{"compound": "(010)-oriented orthorhombic Mg-Au-Bi compound Mg8Au3Bi2 surface", "space_group": "Cmmm, No. 65", "system": "7.3 Å film", "method": "GGA-PBEsol", "WF [eV]": 4.23}
{"compound": "rhombohedral Be3CdZn3S7 (beryllium cadmium zinc sulfide)", "space_group": "R3m, No. 160", "system": "neutral vacant Be site (Va_Be) (site 1 of 3), 42-atom cell, from the pure elements", "method": "GGA-PBEsol", "E_f [eV]": 4.26}